Computed values

1. O9 Sn1 V3 in P-1, element: V: PBEsol+U+V (U and V by linear response) largest moment of an atom by PBEsol+U+V 0.69 μB